Computed values

When Cu3SbSe4 (space group No. 215) is calculated with PBEsol, the DOS near EF (about ±0.2 eV) is 0.627 states/eV per atom.